First-principles data

[PET-OMat-S (machine-learned potential)] hcp hafnium, under +2.25% shear between [1-100] and [11-20]: lowest optical phonon at the zone centre (negative if imaginary) = 72.62 cm⁻¹